According to HSE06 on r2SCAN geometries, a Ga atom (bonded to 4 O; 2.91 Å from the defect) at interstitial H (charge -1; as a hydroxyl; nearest metals In at 2.5 Å, Ga at 2.6 Å, Ga at 2.7 Å, In at 2.8 Å and Ga at 2.9 Å) in amorphous-phase InGaZnO4 (remark: such values missed their lab check; a learned potential made the glass; metals trap two of the electrons, and in HSE06 such forms are almost never as stable as charge +1) has a ⁷¹Ga C_Q of 17.5 MHz.